DFT results

Compound	Symmetry	Method	Mixing energy relative to BeZn<sub>2</sub>Te<sub>3</sub> and BeZn<sub>2</sub>Se<sub>3</sub> in the P3m1 structure [meV atom⁻¹]
BeZn2Te2Se	Cm	PBE0+SOC	34.72